First-principles data

[transition-state theory on r²SCAN+rVV10] bare W(110), reaction [C4H9S]* + AlCl3 → Cl* + [C4H9S]AlCl2* at a full inhibitor layer of butanethiol (bound by BuSH → C4H9S* + ½ H2; 6.1 per nm²), less one molecule per cell,, 1.48 nm² cell, gas at 10 Pa (remark: not checked against measurements; from a constrained structure, not a true saddle; other bonds change too; the reference layer relaxed to a lower form; the top may be a constrained point on the way into the layer; with estimated vibrations): log kb (base 10, backward reaction, s⁻¹) at 250 °C = -2.6
[transition-state theory on optB88-vdW//r²SCAN+rVV10] bare TiN(100), reaction Si2Cl6 → Si(SiCl3)Cl2* + Cl* at a full inhibitor layer of butanethiol (bound by BuSH → C4H9S* + ½ H2; 5.6 per nm²), less one molecule per cell,, 1.78 nm² cell, gas at 10 Pa (remark: not checked against measurements; a product has no bond to the surface, and might desorb; from a constrained structure, not a true saddle; includes a rearrangement of the surface; other bonds change too; the inhibitors move aside, over an unknown barrier; the reference layer relaxed to a lower form; the top may be a constrained point on the way into the layer; with estimated vibrations): log kb (base 10, backward reaction, s⁻¹) at 400 °C = 5.7
[transition-state theory on r²SCAN+rVV10] hydroxylated monoclinic HfO2(-111), with 2.3 terminal OH and 2.3 bridging OH per nm², reaction O-H* + MoCl5 → O-MoCl4* + HCl (with that O pulled off the surface), 1.31 nm² cell, gas at 10 Pa (remark: this method missed its lab check on sticking probabilities; a lower path may exist; other bonds change too; with estimated vibrations): log kb (base 10, backward reaction, s⁻¹) at 250 °C = -0.7, log10 γ (γ = reaction probability per collision) at 250 °C = 0.0
[transition-state theory on optB88-vdW//r²SCAN+rVV10] bare Ru(0001) surface, reaction Hf(NO3)4 → HfN4O12* (with its ring open) at a full inhibitor layer of butanethiol (bound by BuSH → C4H9S* + ½ H2; 5.7 per nm²), less one molecule per cell,, in-plane cell area 1.57 nm², pressure of the gas 10 Pa (remark: not checked against measurements; from a constrained structure, not a true saddle; the inhibitors move aside, over an unknown barrier; the top may be a constrained point on the way into the layer; with estimated vibrations): log kb (base 10, backward reaction, s⁻¹) at 250 °C = 2.5